Calculated properties

| Compound | Space group | Theory | Result |
|---|---|---|---|
| tetragonal CaScPt2 | P4/mmm, #123 | r²SCAN | electron phonon coupling lambda 0.23; three lowest branches share of lambda 45 %; superconducting temperature 0.00 K; superconducting temperature anisotropic 0.00 K; Sommerfeld coefficient with phonon enhancement 5.1 mJ/(K² mol of formula units); states of both spins at Fermi level 0.44 per eV per atom |
| NdRuSi2 | P21/m | r²SCAN | electron phonon coupling lambda 0.48; three lowest branches share of lambda 25 %; superconducting temperature without 4f moments 1.1 K; superconducting temperature anisotropic without 4f moments 1.4 K; superconducting temperature by McMillan's formula without 4f moments 1.3 K; superconducting temperature by Allen and Dynes formula without 4f moments 1.4 K |
| orthorhombic SrPdIn4 | Cmcm, #63 | r²SCAN | electron phonon coupling lambda 0.43; three lowest branches share of lambda 17 %; superconducting temperature 0.27 K; superconducting temperature anisotropic 0.29 K; superconducting temperature by McMillan's formula 0.31 K; superconducting temperature by Allen and Dynes formula 0.31 K |
| shandite-type Ni3Sn2S2 | R-3m, #166 | PBEsol + SOC | electron phonon coupling lambda 0.39; three lowest branches share of lambda 22 %; superconducting temperature 0.20 K; superconducting temperature anisotropic 0.23 K; superconducting temperature by McMillan's formula 0.23 K; superconducting temperature by Allen and Dynes formula 0.23 K |
| tetragonal NiCu3 | I4/mmm, #139 | r²SCAN | electron phonon coupling lambda 0.08; three lowest branches share of lambda 32 %; superconducting temperature 0.00 K; superconducting temperature anisotropic 0.00 K; Sommerfeld coefficient with phonon enhancement 4.2 mJ/(K² mol of formula units); states of both spins at Fermi level 0.41 per eV per atom |
| tetragonal HfRh4Zn2In | P4/mmm, #123 | PBEsol + SOC | electron phonon coupling lambda 0.09; three lowest branches share of lambda 29 %; superconducting temperature 0.00 K; superconducting temperature anisotropic 0.00 K; Sommerfeld coefficient with phonon enhancement 3.8 mJ/(K² mol of formula units); states of both spins at Fermi level 0.18 per eV per atom |
| orthorhombic ScCoB4 | Pbam, #55 | GGA-PBEsol | electron phonon coupling lambda 0.35; three lowest branches share of lambda 4 %; superconducting temperature 0.27 K; superconducting temperature anisotropic 0.47 K; superconducting temperature by McMillan's formula 0.31 K; superconducting temperature by Allen and Dynes formula 0.31 K |
| CaIr2Ge2 | I4/mmm | PBEsol + SOC | electron phonon coupling lambda 0.24; three lowest branches share of lambda 38 %; superconducting temperature 0.00 K; superconducting temperature anisotropic 0.00 K; Sommerfeld coefficient with phonon enhancement 4.1 mJ/(K² mol of formula units); states of both spins at Fermi level 0.28 per eV per atom |